A Zn atom (bonded to 4 O at 1.95 to 1.99 Å) (the higher in coupling of 2 such) in amorphous Ga-Zn oxide (Ga:Zn = 1:5) (defect-free, quenched sample 7) was studied in DFT (r2SCAN) (remark: such values missed their lab check; a learned potential made the glass), where its zinc-67 quadrupolar coupling C_Q equals 14.0 MHz and its quadrupolar asymmetry parameter ηQ equals 0.27.
Within DFT (r2SCAN), a Zn atom (bonded to 4 O; 3.19 Å from the defect) at an O vacancy (charge +2; the missing O was bonded to 2 In and 1 Zn; nearest metals In at 2.1 Å, Zn at 2.2 Å, In at 2.3 Å, Zn at 2.6 Å and Zn at 3.2 Å) in amorphous ternary oxide containing indium and zinc in a mole ratio of 1 to 2 (remark: such values missed their lab check; a learned potential made the glass) is found to have a zinc-67 quadrupolar coupling C_Q of -21.4 MHz and a quadrupolar asymmetry parameter ηQ of 0.34.
A Zn atom (bonded to 4 O; 2.44 Å from the defect) at interstitial H (charge +1; as a hydroxyl; nearest metals Zn at 2.4 Å, Zn at 2.4 Å, Zn at 2.6 Å, Ga at 2.7 Å and Zn at 2.7 Å) in amorphous ternary oxide containing gallium and zinc in a mole ratio of 1 to 1 was studied in LAK on r2SCAN geometries (remark: such values missed their lab check; a learned potential made the glass; includes a lasting rearrangement of the glass), where its zinc-67 quadrupolar coupling C_Q equals 16.7 MHz.
Within HSE06 on r2SCAN geometries, a Zn atom (bonded to 5 O; 3.00 Å from the defect) at interstitial H (charge -1; as H on metal; nearest metals In at 1.8 Å, In at 1.9 Å, Zn at 2.9 Å, Zn at 3.0 Å and Zn at 3.2 Å) in amorphous In-Zn oxide (In:Zn = 1:1) (remark: such values missed their lab check; a learned potential made the glass; usually not the lowest form at this charge) is found to have a zinc-67 quadrupolar coupling C_Q of 25.5 MHz.
A Zn atom (bonded to 4 O; 3.54 Å from the defect) at an O vacancy holding one H (charge -1; as H on metal; the missing O was bonded to 1 In and 3 Zn; nearest metals Zn at 1.3 Å, In at 2.0 Å, Zn at 2.1 Å, Zn at 2.3 Å and Zn at 3.1 Å) in amorphous ternary oxide containing indium and zinc in a mole ratio of 1 to 3 was studied in HSE06 on r2SCAN geometries (remark: such values missed their lab check; a learned potential made the glass; it may ionize in a larger cell; metals trap two of the electrons, and in HSE06 such forms are almost never as stable as charge +1), where its zinc-67 quadrupolar coupling C_Q equals 17.6 MHz.
A Zn atom (bonded to 4 O; 2.51 Å from the defect) at an O vacancy (charge +2; the missing O was bonded to 1 Ga and 3 Zn; nearest metals Ga at 2.1 Å, Zn at 2.3 Å, Zn at 2.4 Å, Zn at 2.5 Å and Zn at 3.2 Å) in amorphous ternary oxide containing gallium and zinc in a mole ratio of 1 to 2 was studied in HSE06 on r2SCAN geometries (remark: such values missed their lab check; a learned potential made the glass), where its zinc-67 quadrupolar coupling C_Q equals 25.1 MHz.
A Zn atom (bonded to 4 O at 1.94 to 2.12 Å) in amorphous oxide with a metal composition of In:Ga:Zn = 3:2:1 (defect-free, melt-quenched sample 3) was studied in HSE06 on r2SCAN geometries (remark: such values missed their lab check; a learned potential made the glass; the sign means little, as η is near 1), where its zinc-67 quadrupolar coupling C_Q equals -25.3 MHz.
A Zn atom (bonded to 4 O and 1 H; to 4 O without the defect; 1.94 Å from the defect) at interstitial H (charge -1; as H on metal; nearest metals Zn at 1.7 Å, Zn at 1.9 Å, In at 2.3 Å, Ga at 2.4 Å and Zn at 3.1 Å) in amorphous oxide with a metal composition of In:Ga:Zn = 5:1:3 was studied in LAK on r2SCAN geometries (remark: such values missed their lab check; a learned potential made the glass; usually not the lowest form at this charge), where its zinc-67 quadrupolar coupling C_Q equals 21.5 MHz.
Within LAK on r2SCAN geometries, a Zn atom (bonded to 3 O and 1 H; to 4 O without the defect; 1.93 Å from the defect) at interstitial H (charge -1; as H on metal; nearest metals Zn at 1.7 Å, Zn at 1.7 Å, Zn at 1.9 Å, Zn at 3.1 Å and Zn at 3.2 Å) in amorphous ternary oxide containing indium and zinc in a mole ratio of 1 to 5 (remark: such values missed their lab check; a learned potential made the glass; usually not the lowest form at this charge) is found to have a zinc-67 quadrupolar coupling C_Q of 17.0 MHz.
Within DFT (r2SCAN), a Zn atom (bonded to 4 O at 1.97 to 1.98 Å) in amorphous Ga-Zn oxide (Ga:Zn = 2:1) (defect-free, quenched sample 8) (remark: such values missed their lab check; a learned potential made the glass) is found to have a zinc-67 quadrupolar coupling C_Q of -9.4 MHz and a quadrupolar asymmetry parameter ηQ of 0.61.
Within DFT (r2SCAN), a Zn atom (neighbours O at 2.02, 2.04, 2.14 and 2.38 Å; H at 1.65 Å; nearest metal Ga at 2.82 Å; 1.65 Å from the defect) at an O vacancy with one H 2.3 Å away (charge -1; as H on metal; the missing O was bonded to 2 In and 1 Ga; the metals nearest to the vacant site are Ga at 1.4 Å, In at 1.8 Å, In at 2.2 Å, Ga at 3.3 Å and Zn at 3.5 Å) in a-InGaZnO4 model prepared by cooling at 3 K/ps (remark: such values missed their lab check; a learned potential made the glass; metals trap two of the electrons, and in HSE06 such forms are almost never as stable as charge +1; the sign means little, as η is near 1) is found to have a zinc-67 quadrupolar coupling C_Q of -17.4 MHz and a quadrupolar asymmetry parameter ηQ of 0.94.
A Zn atom (bonded to 4 O; 3.78 Å from the defect) at an O vacancy holding one H (charge -1; as H on metal; the missing O was bonded to 1 In, 1 Ga and 2 Zn; nearest metals Zn at 1.9 Å, Zn at 2.0 Å, Ga at 2.0 Å, In at 2.2 Å and Zn at 2.8 Å) in amorphous oxide with a metal composition of In:Ga:Zn = 1:3:6 was studied in HSE06 on r2SCAN geometries (remark: such values missed their lab check; a learned potential made the glass; it may ionize in a larger cell; metals trap two of the electrons, and in HSE06 such forms are almost never as stable as charge +1), where its zinc-67 quadrupolar coupling C_Q equals 22.5 MHz.
Within HSE06 on r2SCAN geometries, a Zn atom (bonded to 4 O at 1.96 to 2.12 Å) in amorphous oxide with a metal composition of In:Ga:Zn = 3:1:1 (defect-free, melt-quenched sample 8) (remark: such values missed their lab check; a learned potential made the glass; the sign means little, as η is near 1) is found to have a zinc-67 quadrupolar coupling C_Q of 18.2 MHz.
Within LAK on r2SCAN geometries, a Zn atom (with a share of the trapped electrons; neighbours O at 1.89, 1.95 and 2.09 Å; nearest metal In at 2.61 Å; 3.49 Å from the defect) at interstitial H (charge -1; as a hydroxyl; nearest metals Ga at 2.3 Å, Ga at 2.5 Å, Ga at 2.5 Å, Ga at 2.9 Å and In at 3.3 Å) in amorphous oxide with a metal composition of In:Ga:Zn = 1:4:1 (remark: such values missed their lab check; a learned potential made the glass; metals trap two of the electrons, and in HSE06 such forms are almost never as stable as charge +1; includes a lasting rearrangement of the glass) is found to have a zinc-67 quadrupolar coupling C_Q of 24.4 MHz and a quadrupolar asymmetry parameter ηQ of 0.36.
Within HSE06 on r2SCAN geometries, a Zn atom (bonded to 4 O; 3.39 Å from the defect) at an O vacancy holding one H (charge -1; as H on metal; the missing O was bonded to 1 In and 2 Ga; nearest metals In at 1.8 Å, Ga at 1.8 Å, Ga at 2.4 Å, Zn at 2.8 Å and In at 2.9 Å) in amorphous oxide with a metal composition of In:Ga:Zn = 2:3:1 (remark: such values missed their lab check; a learned potential made the glass; metals trap two of the electrons, and in HSE06 such forms are almost never as stable as charge +1; the sign means little, as η is near 1) is found to have a zinc-67 quadrupolar coupling C_Q of -19.1 MHz.
A Zn atom (bonded to 4 O; 3.83 Å from the defect) at interstitial H (charge -1; as H on metal; nearest metals Zn at 1.6 Å, In at 1.9 Å, Ga at 2.5 Å, Ga at 3.0 Å and Ga at 3.4 Å) in amorphous In-Ga-Zn oxide (In:Ga:Zn = 1:1:2) was studied in DFT (r2SCAN) (remark: such values missed their lab check; a learned potential made the glass; usually not the lowest form at this charge; includes a lasting rearrangement of the glass), where its zinc-67 quadrupolar coupling C_Q equals -9.2 MHz and its quadrupolar asymmetry parameter ηQ equals 0.76.
A Zn atom (bonded to 4 O at 1.86 to 1.98 Å) in amorphous In-Ga-Zn oxide (In:Ga:Zn = 5:1:6) (defect-free, quenched sample 5) was studied in DFT (r2SCAN) (remark: such values missed their lab check; a learned potential made the glass), where its zinc-67 quadrupolar coupling C_Q equals -13.6 MHz and its quadrupolar asymmetry parameter ηQ equals 0.50.